First-principles data

compound & space group & functional & calculated smallest direct gap [eV] \\
\hline
ScInN2 & Pm & r²SCANh & 2.736 \\